Computed values

* trigonal Ti4FeAl2O in P-3m1: DFT-r2SCAN Fe atomic magnetic moment μ(Fe) 2.06 μ_B
* Rb2OsBr4F2 in C2/m: r²SCAN+rVV10 modulus of the Os atomic spin moment with SO coupling 0.91 μ_B
* monoclinic ordered La3AsTe1.5S0.5 in C2/m: r²SCAN+rVV10 CIELAB lightness 54, redness (a*) -7, colour coordinate b* -7, CIELAB chroma C* 10
* monoclinic NiZr2Te4 in Cm: r²SCAN+rVV10 DOS at the Fermi level (SOC included) 0.14 per eV per atom
* Cs3Np3ZrS8 in R-3m: DFT-HSE06 calculated energy gap 0.9 eV
* tetragonal RbPb2Ta3O10 in P4/mmm: DFT-r2SCAN shortest Ta–O distance 1.77 Å, shortest Pb–O distance 2.64 Å, shortest Rb–O distance 3.17 Å
* Rb2KAcCl6 in P21/c: r²SCAN+rVV10 magnitude of the K quadrupole coupling constant 0.950 MHz, highest K NQR frequency 0.520 MHz, principal component of the electric field gradient at the actinium site 4.17 ×10²¹ V/m², asymmetry parameter η of the Ac EFG tensor 0.60
* BaCu2SiSe4 in P3221: DFT-r2SCAN bulk modulus B 54 GPa
* VPd5P in P4/mmm: DFT-r2SCAN real part of the dielectric function at 633 nm 3.4, imaginary part of the dielectric constant at a wavelength of 633 nm 32
* Tl2InSbCl6 in R3: r²SCAN+rVV10 conduction-band density-of-states effective mass 4.5 m₀, conduction-band effective DOS at 300 K 2.4e+20 cm⁻³, energy separation between the two lowest conduction bands 0.16 eV, effective mass (holes) 1.5 m₀, m_dh* 1.4 m₀, effective valence band density of states (300 K) 4.1e+19 cm⁻³
* Ag4SnTe5 in I4/m, 119Sn Mössbauer spectrum: r²SCAN+rVV10 Sn IS vs. CaSnO3 or SnO2 2.53 mm/s, quadrupolar splitting for Sn -0.30 mm/s, principal component of the electric field gradient at the tin site 3.67 ×10²¹ V/m², asymmetry parameter η of the Sn EFG tensor 0.00
* monoclinic Sr2IrNbO6 in P2_1/m: DFT-r2SCAN ΔE_f -2.6 eV atom⁻¹